First-principles data

With r²SCAN+rVV10, we obtain for HfO2 in the monoclinic P21/c phase, La substituting on 3.12% of cation sites and H on 1.56% of anion sites (fully relaxed, single Hf31LaO63H SQS) a mean atomic charge of La from Bader analysis of 2.12 e, a mean atomic charge of Hf from Bader analysis of 2.72 e, a mean atomic charge of O from Bader analysis of -1.36 e and a mean atomic charge of H from Bader analysis of -0.63 e.
Calculations on polar orthorhombic Hf0.5Zr0.5O2 (space group Pca2_1) with 6.25% of the cations replaced by La and 6.25% by Ta (epitaxially strained to the (001) plane of the polar phase at +2% biaxial strain, in its own lowest-energy orientation, single Hf14Zr14La2Ta2O64 SQS) with r²SCAN+rVV10 yield a mean atomic charge of La from Bader analysis of 2.16 e, a mean atomic charge of Hf from Bader analysis of 2.73 e, a mean atomic charge of Zr from Bader analysis of 2.69 e, a mean atomic charge of Ta from Bader analysis of 3.03 e and a mean atomic charge of O from Bader analysis of -1.35 e.